According to DFT (r2SCAN), Ti (space group R-3m) (remark: doubtful: it includes the strain energy of another functional's geometry) has an energy difference ΔE with respect to the P6/mmm phase of 42.37 meV per atom.